crystal, space group, system, functional, surface energy [J/m²]
Ga3NPSb, P3m1, "(11-20) surface, 5.6 Å film", PET-MAD-S 1.6 (machine-learned potential), 0.4